{"compound": "Ru5Ni3", "space_group": "Pmm2", "system": "-3.6% biaxial strain in the (001) plane", "method": "AM05", "DOS within ~0.2 eV of E_F [states/eV per atom]": 1.134}
{"compound": "normal spinel MgIn2O4", "observed": "a = 8.83 Å (H1_1 (spinel type), diffraction)", "method": "GGA-PBE", "density [g/cm3]": 5.699, "mean nearest-neighbor separation [Å]": 2.097, "unit-cell edge length a [Å]": 9.050, "average Mg-site bond length (4 nearest neighbors) [Å]": 2.052}
{"compound": "w-BN", "space_group": "P6_3mc", "system": "-0.75% biaxial strain in the (0001) plane", "method": "GFN1-xTB (tight binding)", "lowest ω_opt(Γ) (< 0 if imaginary) [cm⁻¹]": 457.4}
{"compound": "ordered CdSe0.5S0.25Te0.25", "space_group": "Pmm2", "system": "+3% uniaxial strain along [100]", "method": "PET-OMAD-S (machine-learned potential)", "E_strain [meV per atom]": 3.500, "stress along the uniaxial loading direction (positive for tension) [GPa]": 1.292}